DFT results

[PBEsol ΔSCF on r²SCAN+rVV10 geometries] bare m-ZrO2(-111) surface, surface Zr atom (bonded to 6 O and H; 0.9 Å below the adsorbate-free surface's top heavy atom) beside reacted B2H6 (rearranged), adsorbate coverage of 0.75 per nm² (remark: its lab check passed, but had no case like this; other products may be lower; less sure for a transition metal in a compound): ΔBE(Zr 3d5/2) vs. the substrate peak = 0.00 eV
[ωB97M(2)//PBE0-D3(BJ)] the gas-phase reaction ReF6 + H2O → ReF5(OH) + HF (remark: not checked against measurements; spin-orbit coupling is treated only roughly): 298 K reaction enthalpy = -2.5 kJ/mol